According to r2SCAN+rVV10, the reaction S-S + HBr → S-Br + H-S of one molecule with one S-S bond in a-GeS2 (at one 2.05 Å bond picked for a low transition state, with the attacked S bonded to 1 S and 1 Ge, and the leaving S to 1 S and 1 Ge at an angle of 101° to the bond, before the molecule comes) (remark: a learned potential made the glass) has a partial charge of the attacked sulfur from Bader analysis of -0.31 e and a net Bader charge on the departing S of -0.31 e.

According to ωB97M-V/C-PCM//B3LYP-D4, the oxidation by aqueous ClO⁻ of the Si-Si bond at a (100)-like SiH(OH)-Si edge site of the H-terminated Si10 cage model of silicon (3 further explicit waters, etchant at 1 mol/L, an alternative to the lowest path found, multistep oxidation) (remark: this method missed its lab check; only the oxidant's O transfer was searched, and its Cl transfer may be much faster) has a Gibbs free energy barrier at 25 °C (largest rise from the reactants or any preceding minimum) of 54.8 kJ mol⁻¹.